RbOsO4 [I41/a] by r²SCAN => E_form -1.40 eV/atom